* NH$_2$ on CH$_2$CHCH$_2$-precovered Rh(211) (2.8 CH$_2$CHCH$_2$/nm²), 1.07 nm² surface supercell: optB88-vdW//rev-vdW-DF2 (remark: the same calculation in rev-vdW-DF2 missed its lab check on clean surfaces) formation energy ΔE$_f$ with respect to gaseous NH$_3$ and H$_2$ -0.54 eV, change in adsorption energy relative to the clean surface (positive = weaker binding) 0.46 eV